Simulation summary

Compound; Theory; Remark; Result
MnPt (001) with an Al (100) overlayer; r2SCAN+rVV10; -; "W_sep 5.23 J/m^2; shortest film–substrate distance 2.61 Å; interfacial contact potential -0.87 eV"
Pd7Se2 (10-1) with a ZrN (100) overlayer; r2SCAN+rVV10; -; "W_sep 2.50 J/m^2; shortest film–substrate distance 2.01 Å; interfacial contact potential -2.72 eV"
TiAlN2 (001) [rock salt (100)] with a HfN (100) overlayer; r2SCAN+rVV10; -; "W_sep 1.61 J/m^2; shortest film–substrate distance 2.18 Å; interfacial contact potential 0.57 eV"
P6/mmm NbB2(0001) on Amm2 BaTiO3(010); r2SCAN+rVV10; this method failed a lab check: work of separation; W_sep 2.04 J/m^2